| compound | theory | remark | result |
|---|---|---|---|
| SrGeO3/SrTiO3 on CaTiO3(001) | a dielectric-dependent hybrid + spin-orbit coupling | - | valence-band edge of SrGeO3 above that of SrTiO3 -0.0845 eV; calculated energy gap of SrGeO3 2.47 eV; calculated energy gap of SrTiO3 3.65 eV |
| junction between potassium tantalate and KSb0.25Nb0.75O3, (001) orientation, at the in-plane lattice constant of Ba0.5Ca0.5Hf0.5Sn0.5O3 | a dielectric-dependent hybrid + spin-orbit coupling | - | valence-band edge of KTaO3 above that of KSb0.25Nb0.75O3 -0.0234 eV; calculated energy gap of KTaO3 3.62 eV; calculated energy gap of KSb0.25Nb0.75O3 3.03 eV |
| Al0.8125Ga0.1875As0.3125P0.6875/ZnSe on Ge(110) | HSE06 + spin-orbit coupling | - | valence-band edge of Al0.8125Ga0.1875As0.3125P0.6875 above that of ZnSe 0.406 eV; calculated energy gap of Al0.8125Ga0.1875As0.3125P0.6875 1.98 eV; calculated energy gap of ZnSe 2.32 eV |
| β-Al0.25Ga1.75O3/β-Al1.25In0.25Ga0.5O3 on β-Ga2O3(010) | a dielectric-dependent hybrid + spin-orbit coupling | this method failed a lab check: barrier for holes | valence-band edge of β-Al0.25Ga1.75O3 above that of β-Al1.25In0.25Ga0.5O3 0.177 eV |
| junction between InP0.6875As0.3125 and Zn0.6875Hg0.3125Te, (110) orientation, at the in-plane lattice constant of InAs | HSE06 + spin-orbit coupling | - | valence-band edge of InP0.6875As0.3125 above that of Zn0.6875Hg0.3125Te -0.425 eV; calculated energy gap of InP0.6875As0.3125 0.671 eV; calculated energy gap of Zn0.6875Hg0.3125Te 1.12 eV |
| junction between sodium antimonate and lead titanate, (001) orientation, at the in-plane lattice constant of LSAT | a dielectric-dependent hybrid + spin-orbit coupling | - | valence-band edge of NaSbO3 above that of PbTiO3 -2.21 eV; calculated energy gap of NaSbO3 3.64 eV; calculated energy gap of PbTiO3 2.30 eV |
| junction between strontium stannate and BiIn0.75Sc0.25O3, (001) orientation, at the in-plane lattice constant of BiIn0.75Sc0.25O3 | a dielectric-dependent hybrid + spin-orbit coupling | - | valence-band edge of SrSnO3 above that of BiIn0.75Sc0.25O3 -1.29 eV; calculated energy gap of SrSnO3 4.14 eV; calculated energy gap of BiIn0.75Sc0.25O3 3.59 eV |
| junction between lead metastannate and calcium stannate, (001) orientation, at the in-plane lattice constant of NdScO3 | a dielectric-dependent hybrid + spin-orbit coupling | - | valence-band edge of PbSnO3 above that of CaSnO3 1.32 eV; calculated energy gap of PbSnO3 3.06 eV; calculated energy gap of CaSnO3 4.69 eV |
| junction between β-Al0.25In0.25Ga1.5O3 and β-Al1.5In0.25Ga0.25O3, (010) orientation, at the in-plane lattice constant of β-Al0.75Ga1.25O3 | a dielectric-dependent hybrid + spin-orbit coupling | this method failed a lab check: barrier for holes | valence-band edge of β-Al0.25In0.25Ga1.5O3 above that of β-Al1.5In0.25Ga0.25O3 0.245 eV |
| junction between In0.1875Al0.6875Ga0.125N and aluminum nitride, (0001) orientation, at the in-plane lattice constant of AlN | HSE06 + spin-orbit coupling | this method failed a lab check: barrier for holes | valence-band edge of In0.1875Al0.6875Ga0.125N above that of AlN 0.502 eV |
| junction between β-Al0.5In0.25Ga1.25O3 and β-Ga0.5Al1.5O3, (001) orientation, at the in-plane lattice constant of β-Al0.75Ga1.25O3 | a dielectric-dependent hybrid + spin-orbit coupling | this method failed a lab check: barrier for holes | valence-band edge of β-Al0.5In0.25Ga1.25O3 above that of β-Ga0.5Al1.5O3 0.416 eV |
| Ge0.9375Sn0.0625/GaAs0.6875Sb0.3125 on GaAs(110) | HSE06 + spin-orbit coupling | - | valence-band edge of Ge0.9375Sn0.0625 above that of GaAs0.6875Sb0.3125 0.260 eV; calculated energy gap of Ge0.9375Sn0.0625 0.483 eV; calculated energy gap of GaAs0.6875Sb0.3125 0.940 eV |